Calculated properties

compound	space group	system	method	remark	result
copper zirconium sulfide (Cu4ZrS4)	I-42m	-	r2SCAN	-	formation energy from the elements -0.7 eV per atom
Mg4Te3Se	Pmm2	-	HSE06	-	calculated band-gap energy 2.9 eV
intermetallic Y3Co	Pnma	-	r2SCAN	-	particle elongation (Gibbs–Wulff construction) 1.09; flatness of the minimum-surface-energy crystal shape 1.11; Wulff area fraction of the main facet family 23 %; weighted surface energy γ̄ (Wulff shape) 1.06 J m-2; 5 nm particle formation energy 0.189 eV per atom; equilibrium morphology sphericity 0.96
strontium calcium titanium oxide (Sr3CaTi4O12)	Pm	(120) surface plane	r2SCAN	-	E_surf 1.3 J m-2
terbium silver selenide (TbAgSe2)	I41md	-	HSE06	-	mean atomic volume 25 Å^3/atom
intermetallic ZrGaAl2	I4/mmm	(112) surface plane	r2SCAN	-	vacuum work function 3.8 eV
manganese gallium selenide (MnGa11Se30)	P1	-	r2SCAN+rVV10	-	ρ_calc 5.02 g cm⁻³; decomposition energy (negative if stable) 38 meV atom⁻¹; cohesive energy per atom 3.27 eV per atom
Cu2InBSe4	I-4	-	r2SCAN	-	ρ_calc 5.74 g cm⁻³; decomposition energy (negative if stable) 51 meV atom⁻¹; cohesive energy per atom 3.66 eV per atom
intermetallic BaMg6Zn2	P4/mmm	-	r2SCAN	-	G-modulus 19 GPa; modulus of elasticity 49 GPa
Hf3BN2	Cmcm	(010) surface plane	PBEsol	-	E_surf 1.5 J m-2
lithium magnesium gallium oxide (LiMg6GaO8)	P4/mmm	-	r2SCAN	-	optical dielectric constant calculated with r2SCAN 3.20
spinel CdSc2Se4	-	(100) surface plane	r2SCAN+rVV10	may be polar	E_surf 0.8 J m-2
Ti4BN2	Cmcm	temperature: 1600	PET-MAD, by classical dynamics at 300 K	-	linear expansion coefficient α at 300 K from uMLIP molecular dynamics 9.6 ×10⁻⁶ K⁻¹
calcium magnesium antimonide (CaMg2Sb2)	P-3m1	(10-11) surface plane	r2SCAN	-	r2SCAN molecular adsorption energy of H2 -0.09 eV
barium platinum arsenide (BaPt4As6)	C2/c	-	r2SCAN	-	formation energy from the elements -0.8 eV per atom
Ag2CdSnSe3S	Cm	-	r2SCAN	-	ρ_calc 5.49 g cm⁻³; cohesive energy per atom 2.99 eV per atom
Ag2CdSnSeS3	Cm	-	r2SCAN	-	optical dielectric constant calculated with r2SCAN 7.39
Ag2TeS	Cmc21	-	r2SCAN	-	calculated band-gap energy 0.0 eV
Mg4Ag3Sn	R-3m	neutral Mg vacancy	r2SCAN	-	vacancy-induced Δμ_tot 0.00 Bohr magnetons
cerium samarium silicide (CeSmSi)	I4/mmm	-	r2SCAN+rVV10	-	G-modulus 49 GPa; modulus of elasticity 118 GPa
intermetallic Cu15Zn4In	P4/mmm	-	r2SCAN	-	formation energy from the elements -0.1 eV per atom
CdCN2	R-3m	-	r2SCAN	-	bulk modulus K 99 GPa
zirconium indium nitride (Zr3InN)	Cmcm	(010) surface plane	LDA	-	E_surf 1.9 J m-2
RbSbF5	P1	-	DD-r2SCANH with spin-orbit coupling	-	DD-r²SCANH Eg(min. direct) − Eg(fundamental) 0.72 eV